Simulation summary

DFT (r2SCAN) gives a (110)-oriented surface of orthorhombic CoTmGe$_2$ [Cmcm] (spin-unpolarized) a surface energy per unit area of 1.25 J/m^2.

r²SCAN+rVV10 predicts that Cu2ZnSnS4 [I-42m] has an interband spacing to the next-higher band at the electron band edge of 1.71 eV, a minimum splitting between the top two valence bands near the VBM of 0.00 eV, a hole effective mass in the lightest direction of 0.67 m0, a highest hole effective mass in any crystal direction of 0.91 m0, an absolute VBM offset between spin channels of 0.00 eV and an energy separation between the highest and second-highest valence bands at the VBM k-point of 0.00 eV.

r²SCAN, averaged at 300 K, over all directions gives rhombohedral PbSnB$_2$O$_6$ [R$\bar{3}$] an avg. m$_h$* of 2.07 m0.

r²SCAN+rVV10 predicts that tetragonal Al$_3$Os [P4$_2$/mnm] has a bulk modulus of 136 GPa.

DFT (r2SCAN) predicts that eta2-AlCu has a bulk modulus of 127 GPa.

RPBE predicts that a (10$\bar{1}$0)-oriented surface of hexagonal Pb$_3$Zr$_5$As [P6$_3$/mcm] (slab: large) has a ΔE_H (RPBE) of -0.87 eV.

DFT (r2SCAN) predicts that Mn5Rh6Ga [Cmmm] has a V/N of 13.9 Å³ per atom.

DFT (r2SCAN) gives a (001)-oriented surface of tetragonal Mo$_2$NbTi$_2$ [I4/mmm] an E$_{vac}$ − E$_F$ of 3.26 eV.